Simulation summary

| Compound | Case | Theory | Remark | ¹⁷O NMR quadrupolar coupling parameter C_Q [MHz] | Asymmetry parameter η of the electric field gradient tensor |
|---|---|---|---|---|---|
| a-InGaZnO4 | O atom (bonded to 1 In, 2 Ga and 1 Zn; 2.83 Å from the defect) at interstitial H (charge -1; as H on metal; nearest metals In at 1.9 Å, In at 1.9 Å, Ga at 2.8 Å, Ga at 2.8 Å and Zn at 3.2 Å) | r2SCAN meta-GGA | such values missed their lab check; a learned potential made the glass; usually not the lowest form at this charge; includes a lasting rearrangement of the glass | -2.47 | 0.25 |